{"formula": "(101)-oriented alpha-cristobalite SiO2 with a silanol number of 4.9 OH/nm2 (all single silanols)", "case": "reaction O-H* + B(NMe2)3 → O-B(NMe2)2* + HNMe2 (first ligand exchange), slab area 1.63 nm² per cell", "xc": "transition-state theory on HSE06-D3(BJ)//r2SCAN+rVV10", "remark": "r2SCAN+rVV10 missed its lab check on barriers; a lower path may exist", "log10(k/s⁻¹) from the adsorbed state at 100 °C": 3.2, "log10(k/s⁻¹) from the adsorbed state at 200 °C": 5.1, "log10(k/s⁻¹) from the adsorbed state at 300 °C": 6.4, "log10(k/s⁻¹) from the adsorbed state at 400 °C": 7.3}
{"formula": "amorphous Si3N4 with 4.3 NH2 and 4.3 NH per nm²", "case": "etch step (*N)3Si(NH2) + HF(g) + NH3(g) → (*N)3SiF + NH3(g) + NH3(g) (HF replacing NH2, with NH3 as the proton's relay), at the Si that starts bonded to N at 1.72, N at 1.75, N at 1.77 and N at 1.77 Å, whose 1.72 Å bond breaks, 1.16 nm² cell", "xc": "transition-state theory on rev-vdW-DF2//r2SCAN+rVV10", "remark": "r2SCAN+rVV10 missed its lab check on barriers; its edge-sharing tetrahedra may be unusually reactive; one patch of a glass that a learned potential made; one site of one small amorphous model; the barrier may be largely the molecule's release from another site; the surface is metastable, as it has a lower form", "log10(k/s⁻¹) for barrier crossing from the adsorbed state at 25 °C": -9.2, "log10(k/s⁻¹) for barrier crossing from the adsorbed state at 250 °C": 0.3}